Calculated properties

Crystal; System; Theory; Remark; Result
F at the Σ7 (0001) twist grain boundary in hcp Ru; one solute atom per 1.33 nm²; DFT (PBEsol); the same calculation in r2SCAN missed its lab check; impurity segregation energy from substitutional solution in bulk ruthenium, energetically most favourable site (negative if bound) -1.56 eV
Ta at the coincidence interface of Ru(0001) with two sheets of graphene; one solute atom per 0.82 nm², matched at 13:16 surface cells, rotated by 13.9°, graphene strained by -1% and -1%; rev-vdW-DF2; "not checked against measurements; an idealized interface, with no sites tried inside the graphene"; impurity segregation energy from substitutional solution in bulk ruthenium, energetically most favourable site (negative if bound) -0.54 eV
Sn at the Ru(0001)/Si-terminated 3C-SiC(111) coincidence interface; substituting on the most open Ru site, one solute atom per 0.76 nm², matched at 4:3 surface cells, rotated by 30°, SiC strained by 1.4% and 1.4%; DFT (r2SCAN); "not checked against measurements; an idealized interface, with no sites tried inside the SiC"; energy change on moving the solute from a substitutional site in bulk Ru to the segregation site -0.81 eV
Mn at the coincidence-site interface formed by Ru(0001) and wurtzite-type AlN(0001̄) with N termination; one solute atom per 0.76 nm², matched at 4:3 surface cells, rotated by 30°, AlN strained by 0.5% and 0.5%; DFT (PBEsol); "not checked against measurements; an idealized interface, with no sites tried inside the AlN"; impurity segregation energy from substitutional solution in bulk ruthenium, energetically most favourable site (negative if bound) -0.34 eV